YTiPt [P4/nmm] (on the lattice of YScPt) was studied in rMS-RPBEl, where its density of states N(E) averaged over approximately E_F ± 0.2 eV equals 1.083 states/eV per atom.

MnHfF₆ [Fm-3m] was studied in TPSS, where its E_form equals -3.31 eV atom⁻¹.

Within TPSS, ScMnGe [P-62m] is found to have a net magnetic moment μ of 0.96 μB per atom.

CaMgInZn₃ [I4/mmm] was studied in HSE06 hybrid DFT, where its highest phonon frequency at q = 0 for the cell used in the calculation equals 209.2 cm^-1.

Al2PSb [Pmc21] (+2.4% uniaxial strain along [001]) was studied in r2SCAN meta-GGA, where its maximum first-shell bond length around phosphorus equals 2.432 angstrom and its average lateral strain equals -0.429 %.

Ba₂RuRhGe₂ [P-4m2] was studied in DFT (PBEsol), where its a equals 4.291 angstrom, its lattice parameter c equals 8.304 angstrom, its density equals 6.775 g cm⁻³, its mean NN distance equals 2.749 angstrom, its shortest Ru–X distance (X in the first shell) equals 2.466 angstrom and its maximum first-shell bond length around ruthenium equals 2.466 angstrom.

In₅As₃Sb₂ [R3m] was studied in PET-MAD-S 1.6+D3(BJ) (machine-learned potential), where its bulk elastic modulus equals 51 GPa.

Sn₂Si₃Ge₅ [R3m] was studied in PET-OMAD-S (machine-learned potential), where its lowest zone-center optical phonon frequency (negative if imaginary) equals 32.24 cm^-1.

Within HSE06 hybrid DFT, Ta₃Ga [Pm-3n] is found to have a volume per atom of 17.2 Å³/atom.

Pd₃Au [I4/mmm] was studied in HSE12 (remark: without LO-TO splitting), where its maximum zone-center phonon frequency (no LO-TO splitting) equals 195 cm^-1.

Within PET-OMat-S (machine-learned potential), K2TeS2 [Cmc21] (on the lattice of Rb2TeS2) (remark: without LO-TO splitting) is found to have a maximum zone-center phonon frequency (no LO-TO splitting) of 325 cm^-1.

Within DFT-LDA, CdSe [P3221] is found to have a highest phonon frequency at q = 0 for the cell used in the calculation of 212.1 cm^-1.

SrCaAu₂Ga₂ [P-3m1] (+1.5% uniaxial strain along [1-100]) was studied in r2SCAN meta-GGA, where its a equals 4.620 angstrom, its lattice parameter c equals 7.636 angstrom, its density equals 7.856 g cm⁻³, its mean NN distance equals 2.849 angstrom, its shortest Au–X distance (X in the first shell) equals 2.642 angstrom and its maximum first-shell bond length around gold equals 2.678 angstrom.

Within DFT (PBEsol), MoVB₄ [P6/mmm] (remark: without LO-TO splitting) is found to have a maximum zone-center phonon frequency (no LO-TO splitting) of 888 cm^-1.

Within r2SCAN meta-GGA, SiSeO [I212121] is found to have a volume per atom of 20.7 Å³/atom.

Within r2SCAN meta-GGA, MgHgO₂ [C2/c] is found to have an electron band mass of 0.49 m₀.